Ta2Hf2Mo3ZrC4N4 (space group C2/m, No. 12) | PET-MAD-S 1.6 (machine-learned potential) (remark: doubtful: the cell and its end members may not have kept one structure) | energy of mixing from Zr2HfTaC2N2 and Mo2HfTaC2N2 in the C2/m structure 21.22 meV/atom